Calculated properties

cesium palladium telluride (Cs2PdTe2) (space group #71), (110) slab by r²SCAN+rVV10 => valence band maximum below the vacuum level 3.21 eV
GdSAt (space group #59), (001) slab, no spin by r²SCAN+rVV10 => valence band maximum below the vacuum level 6.37 eV
B2CS (space group #26), (010) slab by r²SCAN => valence band maximum below the vacuum level 5.22 eV
KSi3As2P (space group #55), (010) slab by r²SCAN => valence band maximum below the vacuum level 4.04 eV
GeMoO5 (space group #13), (010) slab by r²SCAN+U+rVV10 => valence band maximum below the vacuum level 8.47 eV
Dy7InI8Cl16 (space group P2), (101) surface by r²SCAN+rVV10 (remark: 4f levels left out) => valence band maximum below the vacuum level 7.32 eV
PdThSe2 (space group P21/c), (11-1) surface by r²SCAN => valence band maximum below the vacuum level 5.20 eV
sodium chromium oxide (Na2Cr2O7) (space group #2), (001) slab, no spin by r²SCAN => valence band maximum below the vacuum level 8.02 eV
β-TiLi2O3, (13-3) slab by r²SCAN => valence band maximum below the vacuum level 6.20 eV
Al7As5S3 (space group Pmc21), (010) surface by r²SCAN+rVV10 => valence band maximum below the vacuum level 6.07 eV
GdWN3 (space group Pna21), (100) surface by r²SCAN => valence band maximum below the vacuum level 5.39 eV
CsRbGdLuO4 (space group P2/m), (001) surface by r²SCAN+rVV10 => valence band maximum below the vacuum level 1.60 eV
TiSi2O6 (space group #96), (100) slab by r²SCAN => valence band maximum below the vacuum level 7.35 eV
Ge4Si5O18 (space group #5), (001) slab by r²SCAN => valence band maximum below the vacuum level 8.88 eV
LaGeSe3 (space group #14), (100) slab by r²SCAN+D4 => valence band maximum below the vacuum level 5.30 eV
mercury beryllium telluride (HgBe3Te4) (space group #186), (21-30) slab by r²SCAN+rVV10 => valence band maximum below the vacuum level 5.39 eV